Calculated properties

compound, case, theory, isotropic ¹⁴N hyperfine coupling a [MHz], axial ¹⁴N hyperfine coupling b (A∥ = a + 2b) [MHz], quadrupole coupling eQVzz/h of ¹⁴N [MHz], field-gradient asymmetry η, net spin on the atom (in its Voronoi cell) [electrons], net s spin on the atom (in its PAW sphere) [electrons]
2H-aluminum nitride, "Zn_Al-O_N, charge +1, spin 1/2, about Cs symmetry, nucleus: N with 4 Al at 1.88 to 1.90 Å, 2.96 Å from the atom with the most spin", HSE, 2.12, 2.67, 0.37, 0.06, 0.047, 0.001